Calculated properties

Compound & Space group & System & Method & Result & lab value \\
\hline
BiOS$_2$Sb & P4/nmm & - & r2SCAN+rVV10 & computed smallest valence-to-conduction band gap at the same k-point 0.297 eV & - \\
GaIn$_4$PSb$_4$ & R3m & - & PBEsol & compression modulus 46 GPa & - \\
C$_2$SiTi$_3$ & P6$_3$/mmc & +3% equibiaxial strain in (10$\bar{1}$0) & HSE06 & computed VBM–CBM gap 0.0 eV & unstrained C2SiTi3 (P63/mmc): band gap = 0 eV (a metal, no gap) \\
cubic perovskite CaH$_3$Rb & - & +1.6% equibiaxial strain in (001) & PET-OMat-S (machine-learned potential) & total energy per atom referenced to zero strain 1.649 meV per atom; average in-plane normal stress (+ tensile, − compressive) 0.849 GPa & - \\